At the DFT-PBEsol level, TaNb₃As₂N₂ (Cm, no. 8) shows a mean distance from the N site to its 6 nearest neighbours of 2.284 Å.